Calculated properties

We ran r2SCAN on N on O's site in amorphous In-Ga oxide (In:Ga = 1:5) (charge -1, as a nitride ion, with N bonded to Ga at 1.87 Å, Ga at 1.87 Å, Ga at 2.03 Å, Ga at 2.21 Å) (remark: a learned potential made the glass) and found that its highest defect-mode frequency in the harmonic, fixed-host approximation is 760 cm⁻¹ and its AIM charge q(N) of that atom is -1.62 e.
When a single absorbed water molecule (intact H₂O or 2 OH) in bulk amorphous Ga-Zn oxide, Ga:Zn = 1:2 (charge 0, as two hydroxyls, with O bonded to Ga at 1.90 Å, Zn at 2.03 Å, Zn at 2.44 Å, and O bonded to Zn at 1.99 Å, Zn at 2.05 Å, Zn at 2.36 Å) is calculated with r2SCAN (remark: a learned potential made the glass), the highest defect-mode frequency in the harmonic, fixed-host approximation is 3615 cm⁻¹ and the average Bader charge of those O atoms is -1.29 e.